Computed values

Compound; Method; Remark; SIA formation energy of Mo [eV]
Mo self-diffusion along the Σ5 (210)[001] symmetric tilt grain boundary in bcc Mo; DFT-PBEsol; "the same calculation in r2SCAN missed its lab check; may depend on the cell's width"; 2.08